Relaxed structures from a DFT study of B on Ga's site next to Sn on Ga's site in GaN (P63mc)

They can include metastable forms, forms that only their symmetry keeps from distorting, and reference structures, such as a clean host or a free molecule. Many lattices were held, and may come from another functional. Learned potentials proposed many of the starting structures, and made any amorphous part.

A supercell with the defect (1 B, 34 Ga, 36 N and 1 Sn atoms, charge +1), relaxed in r2SCAN:
72
Lattice="-7.9599 2.7574 5.1846 7.9599 -2.7574 5.1846 4.7759 8.2721 5.1846" pbc="T T T"
N -0.016 1.826 1.953
Ga -1.616 0.909 2.596
Ga 1.554 0.864 2.558
N 6.336 -1.846 4.535
N 1.581 0.912 4.512
N -3.111 3.635 4.508
N 0.024 3.668 4.547
N -1.639 0.913 4.551
N 4.772 0.913 4.576
N 3.219 3.711 4.571
Ga 4.741 -0.942 5.181
Ga -3.248 1.803 5.19
Ga -0.019 1.826 5.179
Ga 3.172 1.846 5.186
Ga 6.384 1.822 5.184
Ga -1.544 4.593 5.195
Ga 1.605 4.609 5.189
Ga 4.839 4.634 5.189
Ga 3.255 7.356 5.187
N 6.361 7.35 6.858
N 4.741 -0.943 7.148
N -3.195 1.842 7.131
N -0.002 1.822 7.142
N 6.381 1.832 7.135
N -1.59 4.585 7.145
N 1.583 4.609 7.141
N 4.791 4.588 7.135
N 7.961 4.592 7.136
N -0.003 7.38 7.145
N 3.185 7.352 7.131
N 3.157 1.827 7.177
N -4.779 4.595 7.221
Ga 4.792 0.903 7.723
Ga 3.183 3.702 7.733
Ga 4.799 6.446 7.702
Ga 7.921 6.446 7.704
Ga -1.607 0.91 7.769
Ga 1.557 0.856 7.771
Ga 7.97 0.909 7.777
Ga -3.157 3.658 7.819
Ga 0.011 3.662 7.778
Ga 6.378 3.669 7.784
Ga 9.559 3.687 7.78
Ga -1.582 6.433 7.772
Ga -4.77 6.473 7.81
Ga 1.587 6.454 7.775
Ga -0.056 9.212 7.826
N 0.026 3.624 9.735
N 3.171 3.737 9.709
N 6.381 3.673 9.742
N 9.599 3.688 9.734
N -1.578 6.415 9.721
N 4.779 6.445 9.671
N 7.935 6.438 9.669
N 1.56 6.485 9.734
N 1.507 0.619 9.781
N -2.952 9.306 9.822
N -0.244 9.325 9.819
Ga 6.363 7.347 10.342
Ga -0.039 1.771 10.377
Sn 3.139 1.777 10.351
Ga 1.554 4.645 10.376
Ga 4.807 4.633 10.373
Ga 7.984 4.614 10.363
Ga 3.191 7.344 10.37
Ga -0.051 7.407 10.374
B -1.618 10.06 10.375
N 1.594 4.597 12.324
N 4.781 4.614 12.336
N 3.21 7.337 12.336
N 6.36 7.341 12.273
Ga 4.819 6.455 13.014

A supercell with the defect (1 B, 34 Ga, 36 N and 1 Sn atoms, charge +1), relaxed in HSE06:
72
Lattice="-7.9599 2.7574 5.1846 7.9599 -2.7574 5.1846 4.7759 8.2721 5.1846" pbc="T T T"
N -0.016 1.826 1.954
Ga -1.617 0.909 2.596
Ga 1.554 0.865 2.556
N 6.338 -1.845 4.536
N 1.581 0.912 4.511
N -3.115 3.637 4.511
N 0.024 3.668 4.548
N -1.64 0.914 4.552
N 4.772 0.913 4.575
N 3.219 3.711 4.571
Ga 4.742 -0.942 5.18
Ga -3.247 1.805 5.191
Ga -0.018 1.826 5.177
Ga 3.172 1.846 5.183
Ga 6.383 1.822 5.184
Ga -1.544 4.594 5.195
Ga 1.605 4.61 5.189
Ga 4.84 4.635 5.19
Ga 3.254 7.358 5.187
N 6.362 7.35 6.858
N 4.741 -0.942 7.149
N -3.194 1.842 7.132
N -0.002 1.821 7.143
N 6.379 1.831 7.136
N -1.59 4.586 7.146
N 1.583 4.609 7.142
N 4.79 4.588 7.136
N 7.961 4.591 7.136
N -0.004 7.38 7.147
N 3.185 7.352 7.132
N 3.157 1.826 7.177
N -4.779 4.594 7.216
Ga 4.792 0.903 7.724
Ga 3.183 3.7 7.733
Ga 4.798 6.445 7.699
Ga 7.923 6.445 7.702
Ga -1.606 0.909 7.769
Ga 1.558 0.856 7.769
Ga 7.969 0.909 7.777
Ga -3.158 3.658 7.817
Ga 0.011 3.662 7.778
Ga 6.378 3.669 7.783
Ga 9.56 3.686 7.779
Ga -1.583 6.433 7.772
Ga -4.77 6.473 7.809
Ga 1.587 6.453 7.774
Ga -0.057 9.213 7.825
N 0.025 3.624 9.736
N 3.169 3.728 9.712
N 6.38 3.672 9.743
N 9.599 3.688 9.735
N -1.579 6.415 9.723
N 4.779 6.444 9.672
N 7.935 6.439 9.67
N 1.56 6.483 9.735
N 1.513 0.621 9.784
N -2.952 9.307 9.822
N -0.243 9.326 9.82
Ga 6.362 7.347 10.341
Ga -0.04 1.771 10.378
Sn 3.139 1.775 10.352
Ga 1.554 4.643 10.376
Ga 4.806 4.631 10.372
Ga 7.984 4.614 10.363
Ga 3.19 7.345 10.368
Ga -0.052 7.406 10.374
B -1.616 10.063 10.375
N 1.595 4.596 12.325
N 4.781 4.613 12.337
N 3.209 7.338 12.337
N 6.36 7.342 12.273
Ga 4.82 6.456 13.012

A supercell with the defect (1 B, 34 Ga, 36 N and 1 Sn atoms, charge +1), relaxed in PBEsol:
72
Lattice="-7.9599 2.7574 5.1846 7.9599 -2.7574 5.1846 4.7759 8.2721 5.1846" pbc="T T T"
N -0.017 1.826 1.954
Ga -1.617 0.909 2.596
Ga 1.554 0.863 2.557
N 6.336 -1.846 4.535
N 1.58 0.913 4.511
N -3.107 3.633 4.506
N 0.025 3.668 4.547
N -1.641 0.913 4.552
N 4.772 0.913 4.576
N 3.22 3.712 4.571
Ga 4.741 -0.943 5.181
Ga -3.25 1.803 5.191
Ga -0.02 1.826 5.178
Ga 3.171 1.846 5.184
Ga 6.384 1.821 5.185
Ga -1.543 4.594 5.196
Ga 1.605 4.61 5.189
Ga 4.839 4.634 5.189
Ga 3.255 7.356 5.187
N 6.361 7.349 6.854
N 4.74 -0.944 7.148
N -3.195 1.841 7.132
N -0.002 1.821 7.142
N 6.38 1.832 7.135
N -1.589 4.586 7.146
N 1.583 4.609 7.14
N 4.792 4.588 7.134
N 7.961 4.591 7.136
N -0.003 7.38 7.146
N 3.185 7.351 7.131
N 3.156 1.827 7.176
N -4.779 4.595 7.225
Ga 4.792 0.903 7.722
Ga 3.183 3.702 7.732
Ga 4.8 6.446 7.701
Ga 7.921 6.446 7.704
Ga -1.607 0.909 7.769
Ga 1.557 0.856 7.771
Ga 7.969 0.909 7.778
Ga -3.157 3.657 7.818
Ga 0.012 3.662 7.778
Ga 6.379 3.669 7.784
Ga 9.56 3.687 7.779
Ga -1.582 6.433 7.772
Ga -4.77 6.474 7.81
Ga 1.588 6.454 7.775
Ga -0.057 9.213 7.828
N 0.026 3.623 9.735
N 3.171 3.742 9.707
N 6.381 3.673 9.742
N 9.599 3.688 9.734
N -1.577 6.415 9.721
N 4.779 6.445 9.671
N 7.935 6.438 9.668
N 1.56 6.485 9.734
N 1.504 0.61 9.782
N -2.95 9.307 9.822
N -0.248 9.328 9.821
Ga 6.363 7.347 10.342
Ga -0.039 1.771 10.379
Sn 3.138 1.777 10.351
Ga 1.553 4.645 10.377
Ga 4.808 4.633 10.374
Ga 7.985 4.614 10.364
Ga 3.191 7.344 10.37
Ga -0.051 7.408 10.374
B -1.617 10.062 10.375
N 1.594 4.597 12.325
N 4.781 4.614 12.337
N 3.21 7.337 12.336
N 6.36 7.34 12.272
Ga 4.819 6.456 13.015

A supercell with the defect (1 B, 34 Ga, 36 N and 1 Sn atoms, charge +1), relaxed in RPBE:
72
Lattice="-7.9599 2.7574 5.1846 7.9599 -2.7574 5.1846 4.7759 8.2721 5.1846" pbc="T T T"
N -0.017 1.826 1.954
Ga -1.617 0.908 2.596
Ga 1.554 0.86 2.556
N 6.335 -1.846 4.535
N 1.58 0.913 4.51
N -3.108 3.634 4.506
N 0.025 3.667 4.548
N -1.642 0.913 4.552
N 4.771 0.913 4.578
N 3.221 3.713 4.572
Ga 4.739 -0.944 5.182
Ga -3.253 1.802 5.189
Ga -0.02 1.825 5.178
Ga 3.17 1.847 5.186
Ga 6.386 1.82 5.184
Ga -1.544 4.594 5.197
Ga 1.605 4.61 5.189
Ga 4.841 4.636 5.188
Ga 3.258 7.354 5.185
N 6.362 7.35 6.846
N 4.739 -0.945 7.149
N -3.195 1.842 7.131
N -0.002 1.821 7.142
N 6.381 1.832 7.135
N -1.59 4.585 7.147
N 1.582 4.61 7.142
N 4.793 4.587 7.135
N 7.962 4.591 7.136
N -0.003 7.382 7.146
N 3.186 7.351 7.131
N 3.154 1.827 7.179
N -4.779 4.595 7.223
Ga 4.791 0.904 7.721
Ga 3.183 3.703 7.732
Ga 4.803 6.447 7.699
Ga 7.919 6.447 7.702
Ga -1.608 0.909 7.768
Ga 1.556 0.855 7.774
Ga 7.97 0.908 7.779
Ga -3.158 3.657 7.819
Ga 0.012 3.661 7.778
Ga 6.379 3.669 7.785
Ga 9.56 3.687 7.779
Ga -1.581 6.432 7.771
Ga -4.77 6.474 7.81
Ga 1.588 6.455 7.775
Ga -0.057 9.213 7.831
N 0.028 3.62 9.735
N 3.171 3.741 9.709
N 6.382 3.673 9.744
N 9.601 3.689 9.734
N -1.576 6.413 9.72
N 4.779 6.445 9.668
N 7.934 6.439 9.665
N 1.559 6.488 9.735
N 1.504 0.604 9.784
N -2.945 9.309 9.825
N -0.253 9.332 9.823
Sn 3.135 1.777 10.349
Ga 6.362 7.347 10.341
Ga -0.038 1.769 10.378
Ga 1.552 4.647 10.377
Ga 4.808 4.633 10.374
Ga 7.986 4.615 10.364
Ga 3.192 7.343 10.37
Ga -0.051 7.411 10.373
B -1.617 10.064 10.375
N 1.594 4.597 12.325
N 4.781 4.614 12.337
N 3.212 7.335 12.336
N 6.36 7.34 12.27
Ga 4.82 6.455 13.019
